First-principles data

formula; system; theory; remark; result
hydroxylated rutile SnO₂(110) (OH_t 4.7 nm⁻², OH_br 4.7 nm⁻²); "Ga atom (in C2H6GaO; bonded to O and C, and to 2 O of the surface) of the adsorbed product of the step O-GaEt2* + H2O → O-GaEt(OH)* + C2H6 (earlier: GaEt3 binds at O-H and loses Et as C2H6), θ = 0.78 nm⁻²"; PBEsol ΔSCF on r²SCAN+rVV10 geometries; "not checked against measurements; the product may have lower forms"; core-level Ga 2p3/2 binding-energy shift (relative to Ga bonded to 3 C in gaseous GaEt3) -0.17 eV
bare non-crystalline InGaZnO₄; "surface Ga atom (bonded to 3 O, and to N of the adsorbate; 1.1 Å below the adsorbate-free surface's top heavy atom) beside the adsorbed product of the step Hf(NMe2)3* → Hf(NMe2)2* + NMe2* (earlier: Hf(NMe2)4 dissociates at its bond to NMe2), θ = 0.86 nm⁻²"; r²SCAN ΔSCF on r²SCAN+rVV10 geometries; "its lab check passed, but had no case like this; one small patch, and a learned potential made the glass; the product may have lower forms"; "core-level Ga 2p3/2 binding-energy shift (relative to the substrate's own line) -0.01 eV; initial-state part of the Ga 2p3/2 shift (relative to the substrate's own line) -0.17 eV; final-state (screening) part of the Ga 2p3/2 shift (relative to the substrate's own line) 0.16 eV"
hydroxylated bixbyite In₂O₃(111) substrate with 3.4 × 10¹⁴ bridging OH groups/cm²; "Ga atom (in CH4GaO; bonded to O and C, and to 2 O of the surface) of the adsorbed product of the step O-GaMe2* + H2O → O-GaMe(OH)* + CH4 (earlier: GaMe3 binds at O-H and loses Me as CH4), θ = 0.56 nm⁻²"; HSE06 ΔSCF on r²SCAN+rVV10 geometries; "not checked against measurements; the product may have lower forms"; core-level Ga 2p3/2 binding-energy shift (relative to Ga bonded to 3 C in gaseous GaMe3) -1.52 eV
pristine In₀.₅Ga₀.₅As(110); "surface Ga atom (bonded to 3 As, and to S of the adsorbate; 0.6 Å below the adsorbate-free surface's top heavy atom) beside intact adsorbed H2S, θ = 0.69 nm⁻²"; r²SCAN ΔSCF on r²SCAN+rVV10 geometries; "its lab check passed, but had no case like this; the alloy is an ordered stand-in"; "core-level Ga 2p3/2 binding-energy shift (relative to the substrate's own line) 0.08 eV; initial-state part of the Ga 2p3/2 shift (relative to the substrate's own line) -0.13 eV; final-state (screening) part of the Ga 2p3/2 shift (relative to the substrate's own line) 0.21 eV"
bare GaAs(110); "surface Ga atom (bonded to 3 As, and to I of the adsorbate; 0.2 Å below the adsorbate-free surface's top heavy atom) beside reacted SiH2I2 (split into H2ISi (on As) and I (on Ga)), coverage 0.74 per nm²"; HSE06 ΔSCF on r²SCAN+rVV10 geometries; "its lab check passed, but had no case like this; other products may be lower"; core-level Ga 2p3/2 binding-energy shift (relative to the substrate's own line) 0.20 eV
clean β-Ga₂O₃(010) slab; "surface Ga atom (bonded to 3 O, and to I of the adsorbate; 0.2 Å above the adsorbate-free surface's top heavy atom) beside reacted SiH2I2 (split into SiH2 (on O) and 2 × I (on Ga)), θ = 0.73 nm⁻²"; r²SCAN ΔSCF on r²SCAN+rVV10 geometries; "its lab check passed, but had no case like this; the surface is metastable, as it has a lower form; other products may be lower"; "core-level Ga 2p3/2 binding-energy shift (relative to the substrate's own line) -0.25 eV; initial-state part of the Ga 2p3/2 shift (relative to the substrate's own line) 0.07 eV; final-state (screening) part of the Ga 2p3/2 shift (relative to the substrate's own line) -0.32 eV"